DFT results

Within DFT-r2SCAN, Ba3Y2O5Cl2 (I4/mmm) is found to have a bulk modulus of 72 GPa.